DFT results

1. lone Mo adatom on the Ni-alloyed Cu(100) surface, with Ni in 25% of top-layer sites: r²SCAN+rVV10 (remark: functionals disagree on its spin; the added element's arrangement is assumed) shortest distance to an Ni atom at the most stable adsorption site 2.37 Å, perpendicular height over the clean surface's highest atom, in the most favorable site 1.74 Å, atoms-in-molecules (AIM) charge at the lowest-energy site 0.40 e, abs(μ_spin) on the adatom (Hirshfeld, lowest site) 3.54 μ_B
2. Mo((CH3)3CN)2(N(CH3)2)2 adsorbed on Mo(110) precovered with 4.6 H per nm², lateral cell area: 1.75 nm²: rev-vdW-DF2 (remark: this method missed its lab check on clean surfaces) Ead (negative = bound) -4.60 eV, adsorption energy relative to that on the clean surface (positive = destabilized) 0.08 eV
3. amorphous phase of InGaZnO4 (270 K/ps quench), O atom (bonded to 2 In and 1 Zn at 1.91 to 2.10 Å), quenched structure 3, no defects: r2SCAN (remark: such values missed their lab check; a learned potential made the glass) ¹⁷O quadrupole coupling constant (C_Q) 5.39 MHz, quadrupolar asymmetry 0.60
4. COOH(ads) → CO(ads) + OH(ads) on δ-Ni2Si(100) with Ni termination, axes b < a < c: RPBE//rev-vdW-DF2 (remark: not checked against measurements) reaction energy for separately adsorbed reactants and products -1.03 eV
5. second transition state in the aqueous oxidation of the Ge-Si bond of GeH-Si at a corner of a ten-atom cage cut from silicon and capped with H, as on a (111) face, with Si elsewhere (a cluster model of SiGe) by peracetic acid, 3 further explicit waters, etchant at 1 mol/L, multistep oxidation; at this point: Ge-O forms, Ge-Si breaks, O-O breaks and 2 H transfers: ωB97M-V/SMD//B3LYP-D4 Ge-Si Wiberg bond order (bond to the leaving group) 0.73, intrinsic atomic orbital partial charge on the central germanium atom -0.12 e, IAO charge on the leaving Si 0.61 e, Wiberg bond order (WBO) of the forming germanium–oxygen bond 0.14
6. amorphous InGaO_x (In/Ga = 1/5), Ga atom (bonded to 5 O; 3.88 Å from the defect) at interstitial H (charge -1; as H on metal; nearest metals Ga at 1.7 Å, In at 2.0 Å, Ga at 3.1 Å, Ga at 3.2 Å and Ga at 3.2 Å): r2SCAN (remark: such values missed their lab check; a learned potential made the glass; usually not the lowest form at this charge; includes a lasting rearrangement of the glass) nuclear quadrupole coupling constant C_Q of ⁷¹Ga 20.7 MHz, quadrupolar asymmetry 0.84
7. one Mg atom on suspended single-layer 1T-TiS2 with a closest-spaced pair of V_S, one per face: HSE06+rVV10 on r²SCAN+rVV10 geometries (remark: not checked against measurements; the empty opening is metastable; assumes that the spin changes freely) barrier to cross the sheet from its landing position 1.24 eV
8. gas-phase reaction SiI2(CH3)2 → SiI(CH3)2 + I: optB88-vdW//PBE0-D3(BJ) heat of reaction, ΔH, at 298 K 299.9 kJ/mol
9. pristine (100) surface of TiN, reaction Si(nBu)(OH)3 → Si(nBu)(OH)2* + OH* (Si(nBu)(OH)3 = butyltrihydroxysilane), slab cell with a surface area of 1.16 nm²: rev-vdW-DF2//r²SCAN+rVV10 (remark: not checked against measurements) energy change of reaction from isolated reactants to adsorbed products -1.29 eV
10. gas-phase reaction BCl2(NiPr2) → BHCl2 + iPrN=CMe2: PBE0-D3(BJ) (remark: not checked against measurements; the saddle lies below the separated products) Δ‡H at 298 K (one step) 199.3 kJ/mol, entropy of activation at 298 K and 1 bar (one step) 2 J/(mol K)
11. (100)-oriented Si0.5Ge0.5 with a 2×1 surface whose dimer atoms each carry one H, etch step (*GeH)(*Si)2SiH + HCl(g) → (*GeH)(*Si)SiHCl + *SiH (HCl breaking the Si-Si back bond), reacting Si initially bonded to H (1.49 Å), Si (2.35 Å), Si (2.36 Å) and Ge (2.46 Å), breaking the 2.36 Å bond, cell area 1.22 nm²: rev-vdW-DF2//r²SCAN+rVV10 (remark: r2SCAN+rVV10 missed its lab check on barriers; a lower path may exist; one random arrangement of the alloy) ΔE‡ relative to the adsorbed reactants 1.24 eV, transition state energy ETS referenced to the free reactants 1.06 eV, energy barrier for the reverse reaction 1.37 eV, effective activation energy Ea,eff (greatest rise from any state to any later state) 1.24 eV
12. (501)[010] symmetric tilt grain boundary in WSi2 with the C11b structure: r2SCAN largest interstitial void radius, measured to the nearest nucleus 2.44 Å
13. conversion of adsorbed RhCl(CO)2 and adsorbed hydrogen into adsorbed Rh(CO)2 and adsorbed HCl on Rh(211): optB88-vdW//rev-vdW-DF2 (remark: the same calculation in rev-vdW-DF2 missed its lab check; probably too high; no saddle, and the path may rise further; a reactant or product has no intact minimum) ΔE_max of the proposed path vs. separately adsorbed reactants 1.86 eV
14. non-crystalline In–Ga–Zn oxide with [In]:[Ga]:[Zn] = 1:3:6, O atom (bonded to 1 In, 1 Ga and 1 Zn; 3.29 Å from the defect) at an O vacancy (charge 0; the missing O was bonded to 1 In, 2 Ga and 1 Zn; nearest metals Ga at 1.7 Å, Ga at 1.7 Å, Zn at 1.8 Å, In at 2.7 Å and Ga at 3.2 Å): r2SCAN (remark: not checked against measurements; a learned potential made the glass; with the core hole its sign may differ) initial-state O 1s binding energy relative to the average for oxygen in the defect-free film -0.12 eV, O 1s BE shift (initial state only, same atom, defective minus pristine) -0.01 eV
15. gaseous Mo(NtBu)Br2, name: dibromo(tert-butylimido)molybdenum: ωB97M-V//ωB97X-D3(BJ) (remark: a ground state's spin is unsure) energy of the relaxed anion relative to the anion at the neutral geometry -0.09 eV
16. Al2O3/SiO2 gate stack on Si(001), O atom (bonded to 2 Si at 1.59 to 1.61 Å with an angle of 148°; 1.6 Å into the amorphous SiO2 from the Si/SiO2 interface at the channel's lower face) in a stack: PBEsol ΔSCF on HSE06 geometries (remark: atoms' shifts narrowly missed their lab check; one small model of the interface) O 1s binding energy shift with respect to the average peak position within the amorphous SiO2 on the upper surface of the channel -0.49 eV, initial-state (IS) core-level shift ΔEIS of O 1s, with the mean binding energy inside the amorphous SiO2 on the channel's top face taken as zero -0.41 eV, final-state term of ΔBE(O 1s) vs. avg. BE inside a-SiO2 on the channel's top side -0.08 eV